At the r2SCAN meta-GGA level, Au4InPd2Sn7 (space group No. 1) (remark: doubtful: it includes the strain energy of another functional's geometry) shows a ΔEf of -0.24 eV per atom.
According to MACE-MPA-0 (machine-learned potential), a neutral W-on-Mo antisite in TaNbWMo (space group F-43m) (32-atom cell, from the pure elements) has a ΔEf of 0.13 eV.
According to HSE06 hybrid DFT, the (10-10) surface of NaIrS2 (space group P-3m1) (15.7 Å film) has a calculated band gap of 1.21 eV.
According to r2SCAN meta-GGA, the (001) surface of Rh5Pt4 (space group I4/mmm) (7.7 Å film) has a mean NN distance of 2.668 Å, a height difference between the highest and lowest nuclei in the film of 5.681 Å and a minimum interatomic distance of 2.646 Å.